Computed values

formula; theory; energy from the start [eV]
Si: silicon with 1 B and 1 C added, in charge state +1, structure a028a4; PBEsol; -1.57